We ran r2SCAN meta-GGA on the O vacancy next to H at an interstitial site (V_{O}–H_{i}) in α-aluminium oxide (net charge -3 e) (remark: leaves out electrons in basins with no nucleus) and found that its Bader charge of one O atom 3.9 Å from the defect center is -1.65 e and its Bader charge of one O atom 5.6 Å from the defect center is -1.66 e.

When NaCl-type yttrium antimonide (structure optimized with r2SCAN) is calculated with LAK (remark: without dispersion, so weakly bound layers or chains may lie too far apart), the G/A (ballistic) across (001) is 0.0971 ×10¹⁵ S/m², the G/A (ballistic) across (110) is 0.0992 ×10¹⁵ S/m² and the G/A (ballistic) across (111) is 0.101 ×10¹⁵ S/m².

When an In atom (bonded to 6 O at 2.11 to 2.34 Å) in low-density non-crystalline InGaZnO4 (mass density 5.53 g/cm³) (melt-quench model no. 8, without defects) is calculated with LAK on r2SCAN geometries (remark: such values missed their lab check, which had only other elements; a learned potential made the glass; the sign means little, as η is near 1), the C_Q(¹¹⁵In) is -202 MHz.

When Hg at the Si position (HgSi) in alpha-quartz silicon dioxide (M_tot = 1 μ_B at q = -1, M_tot = 0 μ_B at q = -2, metastable state at q = -2) is calculated with r2SCAN meta-GGA (remark: from an extrapolated curve; such barriers missed their lab check, and real ones can be far lower), the classical barrier to hole trapping by the defect in charge state -2, from configuration-coordinate curves is 2.45 eV.

When Al0.75Sc0.25N (wurtzite), Ga content 16.7% of cation sites ((0001)-oriented film at 0% biaxial strain, single Al28Sc12Ga8N48 special quasirandom structure) is calculated with r2SCAN+rVV10 (remark: not checked against measurements), the static dielectric constant perpendicular to c at fixed strain is 9.34 and the ε∥(0) for E ∥ c at fixed strain is 11.99.

We ran r2SCAN+rVV10 on the reaction Si-N + H2 → Si-H + H-N of one molecule with one Si-N bond in amorphous SiBCN (hydrogen content 8 at.%, cell composition Si28B24N54C8H10) (at one 1.9 Å bond picked for a low product, with the attacked Si bonded to 3 N and 1 C, and the leaving N to 1 B and 2 Si at angles of 103° and 154° to the bond) (remark: the glass is a bond-switching model; other bonds change too; this glass's gap and easiest reactions may be those of defects; rough, as the saddle's unstable mode wasn't resolved) and found that its zero-point vibrational energy (ZPVE) correction to the saddle-point energy relative to the free molecule and the gas-free glass is 0.16 eV.

When the etch step HF(g) → F (on 2 Sr) + H (on 1 OH) (HF splitting its H-F bond, starting over Sr and O) on hydroxylated tetragonal SrTiO3(001), SrO-ended, with 3.3 OH that bridge two Sr and 3.3 lattice OH per nm² (1.21 nm² cell) is calculated with r2SCAN+rVV10 (remark: not checked against measurements; the surface is metastable, as it has a lower form), the product energy with respect to the separated reactants is -1.42 eV and the reaction energy of the same dissociation from separated reactants to the lowest-energy product found (bonding may differ from the equation) is -1.93 eV.

When the second intermediate in the aqueous cleavage of the Si-O bond of SiF3-OSi(OH)2F (a cluster model of SiO2) by OH⁻ (3 further explicit waters, etchant at 1 mol/L, associative path; at this point: adduct) is calculated with B3LYP-D4/C-PCM, the Si–O(leaving group) distance is 1.659 Å.

We ran optB88-vdW//rev-vdW-DF2 on Ir(211) with adsorbed CH3C(CH)OH (remark: the same calculation in rev-vdW-DF2 missed its lab check) and found that its reaction energy to form it from the gases CH4, H2O and H2 is 1.64 eV.

When the reaction N-AlMe2* + NH3 → N-AlMe(NH2)* + CH4 (co-reactant's ligand exchange; following N-H* + AlMe3 → N-AlMe2* + CH4; the grafted Al is bonded to one N and one NH2 of the surface) on AlN(10-10) with NH2 on every surface Al and H on every surface N, one per atom (0.93 nm² supercell) is calculated with r2SCAN+rVV10, the net charge of the reacting Al atom from Bader analysis of the transition state is 2.48 e, the net charge of the reacting C atom from Bader analysis of the transition state is -0.50 e, the net charge of the reacting N atom from Bader analysis of the transition state is -1.43 e and the net charge of the reacting H atom from Bader analysis of the transition state is 0.40 e.

We ran r2SCAN-D4//ωB97X-D3(BJ) on the gas-phase reaction Ru(C2H5)Cp(CO)2 + SiH(OSiH3)3 → Ru(Si(OSiH3)3)Cp(CO)2 + C2H6 (second reactant: a molecular model of a hydride; surface modeled: silica) (remark: not checked against measurements) and found that its reaction enthalpy ΔHr (298 K) is -137.9 kJ/mol.

We ran PW6B95-D3(BJ)//ωB97X-D3(BJ) on the reaction Ti(CH3)Cl3(g) + Si2H6(g) → Ti(SiH3)(CH3)Cl2(g) + SiH3Cl(g) (remark: not checked against measurements) and found that its activation enthalpy at 298 K relative to the separated reactants on the singlet surface is 154.1 kJ/mol.

When C on O's site with added F near the interface of amorphous Al2O3 on amorphous InGaZnO4 (6.3 Å into the amorphous InGaZnO4 from interface 2) is calculated with HISS (remark: one site in one model; includes a wider rearrangement of the stack; the same calculation in HSE06 missed its lab check), the Et − Ev (+4/+3), a-InGaZnO4 is 1.94 eV.

When a 2-atom Cu cluster on TiN(111), with a full layer of F in the places of the next N (unreacted with the surface) is calculated with RPBE (remark: the same calculation in r2SCAN+rVV10 missed its lab check; an idealized termination), the energy of the heaped or upright form less the flat-lying form is -0.02 eV.

We ran transition-state theory on r2SCAN+rVV10 on MoOCl4 adsorbed on a full inhibitor layer of 3-hexyne (bound by hexyne → C6H9* + ½ H2; 3.4 per nm²) on pristine W(110) (surface cell area 1.48 nm²) (remark: not checked against measurements; each molecule is taken to wait as the bound ion; the adsorbed precursor is ionized, so this holds only at about one per cell; with estimated vibrations) and found that its Arrhenius E_des for intact molecular desorption at 400 °C is 1.60 eV, its log10 of the prefactor of molecular desorption in s⁻¹ at 400 °C is 16.6, its log10 of the rate coefficient for molecular desorption in s⁻¹ at 250 °C is 1.1, its log10 of the rate coefficient for molecular desorption in s⁻¹ at 400 °C is 4.6 and its log10 of the rate coefficient for molecular desorption in s⁻¹ at 550 °C is 6.8.

We ran HSE06 hybrid DFT on Ir on Si's site in diamond cubic Si (space group Fd-3m) (remark: unreliable, as a larger cell changes the relaxation energy greatly) and found that its avg. phonon energy (e⁻ capture at q = +1) is 36 meV.

We ran rev-vdW-DF2 on the reaction RhH(CO)2* → Rh(CO)2* + H* on Rh(111) (remark: this method missed its lab check) and found that its barrier height from the adsorbed reactant to the transition state is 0.19 eV.

When the reaction Al(C2H5)2* + RhCl(CO)2* → Al(C2H5)2Cl* + Rh(CO)2* on Al/Rh-terminated RhAl(110) is calculated with harmonic transition-state theory on r2SCAN+rVV10//rev-vdW-DF2 (remark: the same calculation in rev-vdW-DF2 missed its lab check on barriers), the log10(kf/s⁻¹) at 200 °C, per site at unit coverages is 9.9, the log10(kf/s⁻¹) at 300 °C, per site at unit coverages is 10.7, the log10(kf/s⁻¹) at 400 °C, per site at unit coverages is 11.2 and the log10 of the backward rate constant in site⁻¹ s⁻¹ at 300 °C and unit coverages is 4.2.

When the neutral complex [Ta(C10H12N2O8)(OH)(H2O)] in water (square antiprismatic, singlet, ligand bound by 2 amine N and 4 carboxyl O; ligand, in any protonation state: ethylenediaminetetraacetate) is calculated with B3LYP-D4/C-PCM with no outer waters, the bond length r(O-H) at the H bearing the most positive charge is 0.973 Å, the zero-point energy is 734.1 kJ/mol and the number of atoms coordinated to Ta is 8.

We ran transition-state theory on HSE06-D3(BJ)//r2SCAN+rVV10 on the etch step (*Ge)GeCl3 + Cl(g) → *Ge• + GeCl4(g) (Cl• breaking the last Ge-Ge back bond; once the site has reacted with 2 Cl2) on Ge(100)-(2×1) surface with every surface dimer terminated by one Cl per atom (1.28 nm² supercell) (remark: this method missed its lab check on barriers; includes the strain of a crowded layer; semilocal DFT tends to lower or remove radicals' barriers) and found that its log10 of the first-order rate constant in s⁻¹ for reaction of the adsorbed reactant at 25 °C is 5.1, its log10 of the first-order rate constant in s⁻¹ for reaction of the adsorbed reactant at 250 °C is 8.2 and its log10 of the first-order rate constant in s⁻¹ for reaction of the adsorbed reactant at 600 °C is 9.8.

When Al at the Ga position next to a N interstitial (Al_{Ga}–N_{i}) in wurtzite gallium(III) nitride (charge +2, spin 1/2, about C1 symmetry, nucleus: Ga with 4 N at 1.92 to 1.97 Å, 5.36 Å from the atom with the most spin) is calculated with HSE06 hybrid DFT, the nuclear quadrupole coupling constant (NQCC) of gallium-69 is -9.54 MHz, the EFG asymmetry parameter η is 0.88, the spin density integrated over the atom's Voronoi cell is 0.002 electrons, the integrated p spin density inside the atomic PAW sphere is 0.001 electrons and the d-projected spin magnetization within the atom's PAW sphere is 0.001 electrons.

We ran rev-vdW-DF2 on a lone Ir adatom on Mo(110) with 0.5 ML of O preadsorbed at threefold hollows in a (2×1) pattern (remark: the same calculation in r2SCAN+rVV10 missed its lab check on metal adatoms; the adatom is metastable, as it's lower once it enters or rearranges the surface) and found that its adsorption energy referenced to the isolated gas-phase atom (negative if bound) is -6.107 eV.

We ran ωB97M-V//ωB97X-D3(BJ) on the ionizing collision of an electron with a free AlCl(OH)2 molecule producing Al(OH)2 + Cl⁺ + 2e (remark: not checked against measurements) and found that its 0 K thermochemical limit for the reaction is 18.16 eV.

We ran HSE06 (partly with r2SCAN force constants) + T-matrix on a substitutional Ba atom (BaC) in carbon (space group No. 227) (uncharged) (remark: not checked against measurements; from a small supercell, whose images affect the defect strongly) and found that its ν_res for phonon scattering is 5.4 THz.